Calculated properties

Task: estimate the DFT-r2SCAN result for Cd1 Se6 Zn5 [P3m1].
Answer: calculated density 5.330 g/cm3, avg. NN distance r_NN 2.468 Å, length of lattice vector a 4.046 Å, c-axis lattice parameter 20.07 Å and mean distance between the selenium site and the 4 closest atoms 2.490 Å

Task: estimate the DFT-PBEsol result for Sn [Cmce].
Answer: calculated density 7.466 g/cm3, avg. NN distance r_NN 3.175 Å, length of lattice vector a 10.36 Å, b-axis length 6.447 Å, c-axis lattice parameter 6.324 Å and average distance from the Sn site to its first coordination shell 3.284 Å
In experiments on Sn (white, tetragonal, I41/amd), the density is 7.31 g/cm³ (298 K).